First-principles data

compound & space group & system & functional & remark & result \\
\hline
TiGeSi2O8 & C2 & - & PBEsol & doubtful & mean electron mass 4.41 m_e \\
BaSrO2 & R-3m & Sc substituting for Sr, 1 in 7 & LDA & - & lattice constant a 3.665 Å; lattice constant c 18.24 Å; mean distance from the doped site to its 6 nearest neighbours 2.220 Å; change in volume per atom -3.974 % \\
Cu$_3$KS$_2$(100) surface & C2/m, no. 12 & thickness t = 19.8 Å & r2SCAN & - & electron affinity 2.9 eV \\
SnHfZr$_2$Te$_8$ & P2/m, no. 10 & - & PBE+D3(BJ) & - & energy of formation -0.6 eV/atom \\